Formula  Space group  System  Functional  Remark  Substitution energy [eV]
orthorhombic MoSeTe  Imm2  S incorporated on the Se sublattice (site 2 of 2), substitution level 1/8  rVV10  -  -0.54
ZnIn3AsTe4  P1  Cu substituting for Zn, 1 in 4  SevenNet-l3i5 (machine-learned potential)  -  0.83
trigonal Ba3LiO9Ta2  P-3m1  Zr incorporated on the Ta sublattice, substitution level 1/6  HSE06  doubtful: the cell isn't fully relaxed  2.56
monoclinic Cd6Se5Te  Pm  Ga incorporated on the Cd sublattice (site 5 of 6), substitution level 1/12  r²SCAN+D4  doubtful: it includes the strain energy of another functional's geometry  1.07
tetragonal MgO4Se  I-4  S incorporated on the Se sublattice, substitution level 1/8  BLYP  doubtful: it includes the strain energy of another functional's geometry  -4.31
trigonal C5Si2Ta2Ti  P3m1  N incorporated on the C sublattice (next to 4 Si), substitution level 1/15  r²SCAN  -  -0.94
orthorhombic Cu2Se4SiZn  -  In incorporated on the Zn sublattice, substitution level 1/4  PET-OMat-S (machine-learned potential)  -  0.90
ScZr3Ru4  R-3m  Nb substituting for Sc, 1 in 4  optB88-vdW  doubtful: it includes the strain energy of another functional's geometry  0.97
BaSi4O9  P-6c2  Ni substituting for Si (6-fold site), 1 in 8  r²SCAN+rVV10  -  7.12
cubic AlMo  Fd-3m  Zn incorporated on the Al sublattice, substitution level 1/16  r²SCAN  -  0.86
monoclinic Se2Si  P2_1/c  Bi incorporated on the Si sublattice (site 1 of 2), substitution level 1/8  r²SCAN+rVV10  doubtful: it includes the strain energy of another functional's geometry  1.64
tetragonal Al4GaRhSc  P4/mmm  Cd incorporated on the Al sublattice, substitution level 1/16  PET-MAD-S 1.6 (machine-learned potential)  -  0.80
monoclinic B2Cu2SSe3  C2  As incorporated on the S sublattice, substitution level 1/4  r²SCAN+D4  -  1.57
tetragonal MoNbSn4  I4/mcm  Bi incorporated on the Sn sublattice, substitution level 1/16  optB88-vdW  doubtful: it includes the strain energy of another functional's geometry  0.37
triclinic Ge9Si3Sn4  P1  In incorporated on the Ge sublattice (site 7 of 9), substitution level 1/18  GGA-PBEsol  doubtful  0.55
rock-salt InTe  -  Au incorporated on the In sublattice, substitution level 1/16  r²SCAN  -  0.62
cubic MoTa2W  Fm-3m  vanadium incorporated on the Mo sublattice, substitution level 1/8  MACE-MPA-0 (machine-learned potential)  -  0.24
orthorhombic AgBiBr2S  Cmcm  P incorporated on the S sublattice, substitution level 1/6  N12  doubtful: it includes the strain energy of another functional's geometry  1.21
orthorhombic CsCuS  Cmcm  P incorporated on the S sublattice, substitution level 1/12  r²SCAN+rVV10  -  2.37
orthorhombic Cu5Ni5Sc2  Pmmm  Hf incorporated on the Sc sublattice (next to 10 Cu and 8 Ni), substitution level 1/4  HSE06  doubtful: it includes the strain energy of another functional's geometry  0.39
tetragonal Al4Ni3Rh  P4/mmm  Co incorporated on the Ni sublattice (site 1 of 2), substitution level 1/12  optB88-vdW  doubtful: it includes the strain energy of another functional's geometry  0.13
orthorhombic Al3Pd  Pnma  Sn incorporated on the Al sublattice (9-fold site), substitution level 1/24  HSE06  -  0.63
orthorhombic Cu3Ga4InY2  C222  Sn incorporated on the Ga sublattice (site 1 of 3), substitution level 1/12  BEEF-vdW  doubtful: it includes the strain energy of another functional's geometry  0.37
monoclinic In2PSb  Pm  Cd incorporated on the In sublattice (site 4 of 6), substitution level 1/12  r²SCAN+rVV10  doubtful  0.58
rhombohedral PS6SbSn  R3  Pb incorporated on the Sb sublattice, substitution level 1/4  PET-OMat-S (machine-learned potential)  -  -0.26
triclinic Nb2O5  P-1  Ru incorporated on the Nb sublattice, substitution level 1/8  SOGGA11  doubtful: it includes the strain energy of another functional's geometry  7.51
Sc4PdGa3  Pmm2  Nb substituting for Sc (next to 7 Ga), 1 in 16  r²SCAN+SOC  doubtful: it includes the strain energy of another functional's geometry  1.03
MgO3Si ilmenite  -  Ca incorporated on the Mg sublattice, substitution level 1/8  MS-PBEl  -  0.51
rhombohedral Ag4GeSb3Te8  R-3m  Br incorporated on the Te sublattice (next to 3 Ag and 3 Sb), substitution level 1/16  PET-OMat-S (machine-learned potential)  -  -0.44
LiNi2P2  I4/mmm  Mg substituting for Li, 1 in 5  r²SCAN+SOC  -  0.21
Y5BSe4  I4/m  In substituting for Y (next to 2 B and 4 Se), 1 in 15  HSE06  -  3.85
cubic IrSn2  Fm-3m  Pt incorporated on the Ir sublattice, substitution level 1/8  SCAN  doubtful: it includes the strain energy of another functional's geometry  -0.82